Calculated properties

* orthorhombic HfNbSi4 (Amm2, No. 38): PBEsol+SOC density of states within about 0.2 eV of the Fermi level 0.467 states/eV per atom
* tetragonal TiO2 (P42/nmc, No. 137): r2SCANh calculated smallest direct gap 3.723 eV [lab value: TiO2 (anatase, I41/amd): smallest direct gap 3.5 eV]
* orthorhombic Si2GeSn (Pmm2, No. 25), -2.4% biaxial strain parallel to (001): GFN1-xTB (tight binding) volume 24.2 Å³/atom
* monoclinic PtPdNi2Si4 (Pm, No. 6): PBEsol shortest distance from Ni to its first shell of neighbours 2.336 Å, longest distance from Ni to its first shell of neighbours 2.798 Å
* monoclinic PdPtGeSi (Pm, No. 6), at 2.5 GPa: PBE density of states at the Fermi level 0.259 states/eV per atom
* SnGeTe2 (R-3m): optB88-vdW calculated smallest direct gap 0.253 eV
* trigonal Sn4S5Se3 (P3m1, No. 156), +0.8% biaxial strain parallel to (0001): MACE-MPA-0+D3(BJ) (machine-learned potential) volume 23.8 Å³/atom
* rhombohedral Li2TaNbO6 (R3, No. 146), +2% uniaxial strain parallel to [0001]: PBE (remark: doubtful) electron effective mass 1.54 m_e
* SnSSe, freestanding sheet: r2SCAN+rVV10 hole mass (harmonic mean over directions) 0.373 m_e
* alpha-Ga: LAK calculated band gap 0.00 eV [lab value: band gap 0 eV (a metal, no gap)]
* β-Cu2HgI4 (I-42m), +2.4% uniaxial strain along [110], other dimensions held: LDA (remark: doubtful: the gap is so narrow that the bands may be inverted) hole mass (harmonic mean over directions) 0.334 m_e
* cubic MgLaNi2S6 (Fm-3m, No. 225): PET-OMat-S (machine-learned potential) lowest optical phonon at the zone centre (negative if imaginary) -226.2 cm⁻¹
* RuNiSi4 (P4/mmm): r2SCAN (remark: doubtful: it includes the strain energy of another functional's geometry) formation energy -0.34 eV/atom
* In5P4As (I-4m2), +1.5% biaxial strain in the (001) plane: PET-MAD-S 1.6+D3(BJ) (machine-learned potential) volume 26.2 Å³/atom
* HfGeO4 (P-421m), -1.2% biaxial strain in the (001) plane: revTPSS hole mass (harmonic mean over directions) 1.827 m_e, energy relative to the unstrained cell 3.963 meV/atom, mean in-plane stress, positive in tension -4.499 GPa
* Cs2S (P63/mmc): HSE06 calculated band gap 3.05 eV